Calculated properties

intermetallic Zr<sub>2</sub>NiAl<sub>8</sub> (P4/mmm), neutral aluminum-on-zirconium antisite, periodic cell with 33 atoms; r²SCAN; mean outward shift of the defect site's first shell of neighbours: -0.059 Å; largest shift of a host atom: 0.087 Å
tin selenide (Sn<sub>2</sub>Se<sub>3</sub>) (Pnma), (010) surface plane, 8.0 Å thick; LDA (remark: doubtful: the cells may differ in a second way, such as a distortion that only some of them made, so their differences needn't come from the stated change); calculated band gap: 1.59 eV
barium cobalt nitride (BaCo<sub>2</sub>N<sub>2</sub>), film with its surfaces parallel to the (101) planes, thickness ≈ 8 Å, indices referred to the ordered cell; GGA-PBEsol; density of states within about 0.2 eV of the Fermi level: 0.494 states/eV per atom
Ti5P3 (P63/mcm), neutral Ti vacancy (5-fold site), 32-atom cell, P-rich; HSE (remark: doubtful: it includes the strain energy of another functional's geometry); formation energy: 0.18 eV
Ti2Te3 (C2/m), (100) surface, 6.0 Å film; HISS; ionization energy: 4.84 eV
Zn4Sn2SiGeN8 (Pm); LDA (remark: doubtful: it includes the strain energy of another functional's geometry); energy of mixing from Zn2SnGeN4 and Zn2SnSiN4 in the Pmn21 structure: 2.401 meV/atom
strontium aluminum tin silicide (Sr<sub>9</sub>Al<sub>8</sub>SnSi<sub>18</sub>) (P1), intermediate pair; GGA-PBEsol; density of states within about 0.4 eV of the Fermi level: 0.239 states/eV per atom
B20 RuGe (P213), Cu substituting for Ru, 1 in 16; r²SCAN; lattice constant a: 4.851 Å; mean distance from the doped site to its 13 nearest neighbours: 2.759 Å; change in volume per atom: -0.386 %
mercury zinc telluride (Hg<sub>3</sub>Zn<sub>2</sub>Te<sub>5</sub>) (I-4m2); MACE-MPA-0 (machine-learned potential); volume: 34.0 Å³/atom
AsBePSn (Cc), aluminum atom occupying a beryllium lattice site, sublattice concentration 1/8; r²SCAN; substitution energy: 0.47 eV
lanthanum zirconium silicide (LaZrSi) (P4/nmm), niobium atom occupying a zirconium lattice site, sublattice concentration 1/8; GGA-PBEsol; density of states within about 0.4 eV of the Fermi level: 1.109 states/eV per atom
MoS<sub>3</sub>TeW (Pm), two-dimensional structure, 2-layer-thick film; r2SCAN+D3(BJ); hole mass (harmonic mean over directions): 2.146 m_e
intermetallic ScIr<sub>2</sub>In (Fm-3m), magnesium atom occupying an indium lattice site, sublattice concentration 1/8; HSE; density of states within about 0.4 eV of the Fermi level: 0.105 states/eV per atom
intermetallic Ag<sub>3</sub>AuSn<sub>4</sub> (Cmce); r²SCAN; formation energy: 0.03 eV/atom
intermetallic Pu<sub>2</sub>Pd<sub>2</sub>In (100) (P4/mbm), 3.7 Å thick; GGA-PBEsol (remark: not the ground state); density of states within about 0.2 eV of the Fermi level: 4.372 states/eV per atom; spin polarisation near the Fermi level: 86.49 %; largest spin moment on one atom: 5.075 μB
Al<sub>4</sub>As<sub>3</sub>InSb<sub>2</sub> (010) (Cm), 4.2 Å thick; rVV10 (remark: doubtful: it includes the strain energy of another functional's geometry); surface energy: 0.58 J/m2
TiWMoAl (F-43m), neutral Ti-on-Al antisite, 32-atom cell, from the pure elements; optB86b-vdW (remark: doubtful: it includes the strain energy of another functional's geometry); formation energy: -0.53 eV
erbium tin germanide (ErSnGe) (Cmcm), (001) surface plane, 4.0 Å thick; r²SCAN; density of states within about 0.2 eV of the Fermi level: 0.896 states/eV per atom; spin polarisation near the Fermi level: -77.57 %; largest spin moment on one atom: 2.666 μB
intermetallic LaCoZn (10-10) (P-62m), 12.1 Å thick; r²SCAN; density of states within about 0.2 eV of the Fermi level: 0.562 states/eV per atom
Zn4As5P3 (P1); GGA-PBEsol; onset of strong absorption (10 per μm): 1.789 eV; reflectance at 589 nm: 40.26 %; refractive index at 589 nm: 4.264; extinction coefficient at 589 nm: 0.918; refractive index at 193 nm: 1.455; extinction coefficient at 193 nm: 2.606
CNP<sub>2</sub>Ti<sub>4</sub> (P-3m1), arsenic atom occupying a phosphorus lattice site, sublattice concentration 1/8; HSE; density of states within about 0.4 eV of the Fermi level: 0.324 states/eV per atom
intermetallic TiFe<sub>2</sub>Al<sub>5</sub> (I4/mmm); MACE-MPA-0 (machine-learned potential) (remark: doubtful: it relaxed to a cell whose proportions differ from the given one's by over 8%); elastic constant C44: 106.5 GPa; Poisson's ratio (Hill average): 0.238; longitudinal speed of sound in a polycrystal: 7.397 km/s; transverse speed of sound in a polycrystal: 4.335 km/s; elastic Debye temperature: 595.6 K
ZrTiO4 (I41md); r²SCAN; volume: 11.6 Å³/atom
intermetallic Y<sub>3</sub>IrPd<sub>2</sub>Al<sub>3</sub> (P-62m); PET-OMAD-S (machine-learned potential); bulk modulus: 101 GPa